Computed values

## hexagonal GaInO3 (P63/mmc, No. 194), temperature: 300, grain: 20
Boltzmann equation in PBEsol results
mean lattice thermal conductivity at 300 K by the Boltzmann equation in PBEsol: 21.47 W/(m K)
lattice thermal conductivity in its worst direction at 300 K by the Boltzmann equation in PBEsol: 20.36 W/(m K)
ratio of the best direction's lattice thermal conductivity to the worst's at 300 K by the Boltzmann equation in PBEsol: 1.08
mean width of the phonons, as a share of their frequency, at 300 K by the Boltzmann equation in PBEsol: 1.70 %
share of the lattice thermal conductivity that is tunnelling between modes at 300 K by the Boltzmann equation in PBEsol: 1.00 %
mean lattice thermal conductivity in grains of 20 nm at 300 K by the Boltzmann equation in PBEsol: 6.45 W/(m K)